Calculations on the (110) surface plane of ordered In$_{0.2}$Al$_{0.8}$ (I4/mmm) (slab thickness = 6.3 Å) with GGA-PBE yield a work function Φ of 4.28 eV.
Calculations on Bi substituting for Si (site 2 of 4) in Ti2PtNiSi4 (Pm) (25% Bi) with r2SCAN meta-GGA yield an average DOS within approximately ±0.4 eV of the Fermi level of 0.642 states/eV per atom.